First-principles data

When substitutional molybdenum (Mo_Al) near the interface in an amorphous Al₂O₃-on-InGaZnO₄ stack, both layers amorphous (at a depth of 0.6 Å in amorphous Al₂O₃ from interface 2, 4-fold coordinated by O) is calculated with DFT-HSE06 (remark: one site in one model; includes a wider rearrangement of the stack; not converged with the cell's size; an unsure charge correction; this method missed its lab check; includes rebonding), the vertical level above valence band of amorphous InGaZnO4 (charge +2 to +3) is 1.10 eV, the relaxation energy after the vertical transition (charge +2 to +3) is 1.47 eV and the mass-weighted displacement ΔQ between the charge states (+3/+2) is 7.6 amu^½ Å.
When interstitial N near the interface of amorphous SiO2 on amorphous InGaZnO4 (1.8 Å into the amorphous InGaZnO4 from interface 2, bonded to 1 Ga + 2 O at charge +3, bonded to 1 In + 1 O + 1 Si + 1 Zn at charge -1) is calculated with DFT-HSE06 (remark: one site in one model; the glass itself may hold the carrier; this method missed its lab check; includes rebonding), the vertical level above valence band of amorphous InGaZnO4 (charge +1 to 0) is 3.52 eV, the relaxation energy after the vertical transition (charge +1 to 0) is 1.62 eV, the vertical level above valence band of amorphous InGaZnO4 (charge 0 to +1) is 0.48 eV, the relaxation energy after the vertical transition (charge 0 to +1) is 1.43 eV and the mass-weighted displacement ΔQ between the charge states (+1/0) is 5.0 amu^½ Å.
We ran DFT-HSE06 on substitutional zinc (Zn_Hf) near the interface in an amorphous HfO₂-on-InGaZnO₄ stack, both layers amorphous (at a depth of 1.3 Å in amorphous HfO₂ from interface 2, 6-fold coordinated by O) (remark: one site in one model; a metastable level; this method missed its lab check; includes rebonding) and found that its vertical level above valence band of amorphous InGaZnO4 (charge -1 to -2) is 3.43 eV, its relaxation energy after the vertical transition (charge -1 to -2) is 1.57 eV, its vertical level above valence band of amorphous InGaZnO4 (charge -2 to -1) is 0.63 eV, its relaxation energy after the vertical transition (charge -2 to -1) is 1.23 eV and its mass-weighted displacement ΔQ between the charge states (-1/-2) is 6.6 amu^½ Å.